DFT results

* HfSn2Se6 (R-3), -2% biaxial strain in the (0001) plane: HSE06+D3 calculated band gap 1.0 eV
* C4H10N4O2 (P-1), external pressure of 4 GPa: HSE06+BSE binding energy of the lowest direct exciton 1.712 eV, energy of the lowest bright exciton 5.343 eV, refractive index at 589 nm with excitons 1.743
* SrZrN2 (I-42d), external pressure of 1.5 GPa: PBEsol mean electron effective mass 0.58 m_e
* Ta3Ru4Cu (Pmmm), -2% uniaxial strain along [001]: PBEsol density of states within about 0.2 eV of the Fermi level 0.367 states/eV per atom, energy relative to the unstrained cell 3.714 meV/atom, uniaxial stress, positive in tension -4.118 GPa
* C22H12S4 (P-1), external pressure of 4 GPa: MS0 mean electron effective mass 2.75 m_e
* Cu2CaGeTe4 (Ama2): r2SCAN (remark: doubtful: it includes the strain energy of another functional's geometry) formation energy -0.4 eV/atom
* Ni2PtAl3 (Cmmm): PBEsol formation energy -0.8 eV/atom
* Ga5AlAs4Sb2 (P3m1): PET-OMat-S (machine-learned potential) shear modulus (Hill average) 32.50 GPa, Young's modulus (Hill average) 81.13 GPa, elastic constant C11 101.1 GPa, elastic constant C12 36.57 GPa, elastic constant C13 22.72 GPa, elastic constant C33 117.2 GPa
* AgLiAl2Te4 (I-4): PET-OMat-S (machine-learned potential) lowest optical phonon at the zone centre (negative if imaginary) 38.66 cm⁻¹
* UPtSn (P-62m), ε_[1-100] = +1%, uniaxial: HISS calculated band gap 0.0 eV
* CdPb3S3Se (R3m): r2SCAN formation energy -0.7 eV/atom
* Zn2GeO4 (I-42d): PBEsol calculated band gap 1.9 eV; vs lab value: Zn2GeO4 (R-3): band gap 4.9 eV (300 K)
* PdCuSn4 (P4/mmm), +1.5% uniaxial strain along [001], other dimensions held: LDA calculated band gap 0.0 eV
* EuAgTeF (P4/nmm): PBEsol elastic constant C44 28.02 GPa, largest spin moment on one atom 6.638 μB, Poisson's ratio (Hill average) 0.320, longitudinal speed of sound in a polycrystal 3.346 km/s, transverse speed of sound in a polycrystal 1.722 km/s, elastic Debye temperature 208.0 K
* Zr5Co (Cmmm): PBEsol density of states within about 0.2 eV of the Fermi level 1.300 states/eV per atom
* V2MoO6 (P-31m), under biaxial strain of +1.2% in the (0001) plane: HSE06 calculated band gap 0.0 eV